First-principles data

We ran r²SCAN+rVV10 on Sn3GeS4 (space group Pm) and found that its hole mass (along b) is 0.31 m_e, its hole mass (at 7° from a) is 0.48 m_e and its hole mass (at 7° from the normal to the ab plane) is 2.7 m_e.
We ran DFT-r2SCAN on NaAgZrSe3 (space group P21/m) and found that its distance to the next valence band is 0.38 eV.
When Ca5Pd6Ag (space group Immm) is calculated with DFT-r2SCAN, the absorption of a small sphere in water (400 to 700 nm) is 34 μm²/μm³ and the absorption of a small sphere in water (700 to 1350 nm) is 5.7 μm²/μm³.
When AgNbO3 (space group Pbcm) is calculated with r²SCAN shifted to the HSE06 gap, the refractive index at long wavelengths is 2.36, the electronic permittivity is 5.56, the refractive index at 589 nm is 2.46, the birefringence at long wavelengths is 0.082, the birefringence at 589 nm is 0.104 and the Abbe number is 16.
We ran DFT-r2SCAN on LaIr4Zn8 (space group I4/mmm) and found that its mean Bader charge (La) is 1.58 e, its mean Bader charge (Ir) is -1.01 e and its mean Bader charge (Zn) is 0.31 e.
We ran r²SCAN+rVV10 on SrSn2Sb (space group P4/mmm) and found that its electrons per atom (filled shells, Sb 5p) is 3.6 and its band centre from the Fermi level (filled shells, Sb 5p) is -2.60 eV.
We ran r²SCAN+rVV10 shifted to the HSE06 gap on Ag2MnSiSe4 (space group I-42m) and found that its refractive index at 589 nm (across c) is 2.84 and its refractive index at 589 nm (along c) is 2.95.
We ran DFT-r2SCAN on V2AuN (space group R-3m) and found that its electrons per atom (filled shells, V 3d) is 3.7, its band centre from the Fermi level (filled shells, V 3d) is -2.52 eV, its electrons per atom (filled shells, Au 5d) is 9.6, its band centre from the Fermi level (filled shells, Au 5d) is -4.81 eV, its electrons per atom (filled shells, N 2p) is 4.1 and its band centre from the Fermi level (filled shells, N 2p) is -6.52 eV.
We ran DFT-r2SCAN on RuO2 (space group P21/c) and found that its formation energy is -1.15 eV/atom. When RuO2 (P42/mnm) is measured, the formation enthalpy is -72.8 kcal/mol (298 K).
When TlSbF6 (space group R-3m) is calculated with DFT-r2SCAN, the bulk modulus is 21 GPa.
We ran DFT-r2SCAN on Ce3Hf2ZrP6 (space group C2/m) and found that its resistivity times mean free path along worst axis is 27.4 ×10⁻¹⁶ Ω m² and its spin polarisation of current is -53 %.
We ran DFT-r2SCAN on RhCu5Zn6 (space group Cmmm) and found that its bulk modulus is 142 GPa.
When Zn9Ga2Al (space group P4/mmm) is calculated with DFT-r2SCAN, the formation energy is 0.06 eV/atom.
We ran GW (G0W0@r²SCAN) on ZrSeS2 (space group P21/m) and found that its calculated least direct gap is 1.64 eV, its quasiparticle weight at valence top is 0.77, its quasiparticle weight at conduction bottom is 0.77, its calculated band gap with spin-orbit coupling is 1.55 eV and its calculated least direct gap with spin-orbit coupling is 1.59 eV.
When RbLiZrBr6 (space group P-31c) is calculated with r²SCAN+rVV10 shifted to the HSE06 gap, the refractive index at 589 nm (across c) is 1.90 and the refractive index at 589 nm (along c) is 1.89.
When Fe3B (space group P42/n) is calculated with DFT-r2SCAN, the site moments (B) is -0.22 μB.
We ran DFT-r2SCAN on SrRh2Ga5 (space group Immm) and found that its bulk modulus is 77 GPa.
We ran DFT-r2SCAN on Gd2Si2O7 (space group C2/m) and found that its bulk over shear modulus is 2.57, its longitudinal sound speed is 6.29 km/s, its transverse sound speed is 3.18 km/s, its mean sound speed is 3.57 km/s, its Debye temperature is 447 K and its minimum lattice thermal conductivity is 1.2 W/(m K).
We ran DFT-r2SCAN on Sc3Rh7As4 (space group C2/m) and found that its electrons per atom (filled shells, As 4p) is 3.6 and its band centre from the Fermi level (filled shells, As 4p) is -5.00 eV.
When FeWN2 (space group P63/mmc) is calculated with DFT-HSE06, the calculated band gap is 0.64 eV.
When La8RhIr3Au4 (space group R-3m) is calculated with DFT-r2SCAN, the interband ε2 (0.5 eV) is 56, the interband ε2 (0.75 eV) is 18, the interband ε2 (1 eV) is 15, the interband ε2 (1.25 eV) is 23, the interband ε2 (1.5 eV) is 28 and the interband ε2 (2 eV) is 15.
When Ag2MnTi2S6 (space group P-31m) is calculated with DFT-r2SCAN, the mean spins with what they induce (Mn) is 5 μB.
We ran DFT-r2SCAN on Ni3Cu13 (space group Amm2) and found that its plasma frequency is 5.84 eV, its rms Fermi velocity is 5.71 ×10⁵ m/s, its resistivity times mean free path is 8.60 ×10⁻¹⁶ Ω m², its lowest plasma frequency is 5.62 eV, its highest plasma frequency is 6.10 eV and its resistivity times mean free path along best axis is 7.63 ×10⁻¹⁶ Ω m².
When Mn4O7F (space group Pc) is calculated with r²SCAN+U, the volume is 9.6 Å³/atom.
When CeReB4 (space group Pbam) is calculated with DFT-r2SCAN, the electrons per atom (filled shells, B 2p) is 2.4 and the band centre from the Fermi level (filled shells, B 2p) is -4.52 eV.
When Hf2Ni2Pd2InAl (space group P-4m2) is calculated with DFT-r2SCAN, the interband ε2 (0.5 eV) is 52, the interband ε2 (0.75 eV) is 40, the interband ε2 (1 eV) is 40, the interband ε2 (1.25 eV) is 21, the interband ε2 (1.5 eV) is 13 and the interband ε2 (2 eV) is 11.
We ran r²SCAN+rVV10 on YInSe2 (space group R-3m) and found that its electron effective mass is 0.73 m_e.
When InCrI6 (space group C2) is calculated with r²SCAN+U+rVV10, the sizes of spin moments (with spin-orbit coupling, Cr) is 3.19 μB.
When Sr2Pt2Zn (space group Immm) is calculated with DFT-r2SCAN, the field gradient Vzz (Sr) is -6.03 ×10²¹ V/m², the field gradient's asymmetry (Sr) is 0.91, the quadrupole coupling size (Sr) is 44.5 MHz, the highest NQR line (Sr) is 6.89 MHz, the field gradient Vzz (Zn) is 9.08 ×10²¹ V/m² and the field gradient's asymmetry (Zn) is 0.70.
When V2Ni6Cu (space group P42/mnm) is calculated with DFT-r2SCAN, the reflectance (450 nm) is 69 %, the reflectance (550 nm) is 68 %, the reflectance (633 nm) is 63 % and the reflectance (650 nm) is 63 %.
We ran r²SCAN+rVV10 on Ba4PdPtCl2 (space group P2/m) and found that its nearest neighbours (Ba–Pt) is 3.11 Å, its nearest neighbours (Ba–Pd) is 3.14 Å and its nearest neighbours (Ba–Cl) is 3.34 Å.
When CaLaMo2O8 (space group I-4) is calculated with r²SCAN+U, the Neel temperature is 2.6 K, the mean field temperature is 5.5 K and the Curie Weiss temperature is -3.3 K.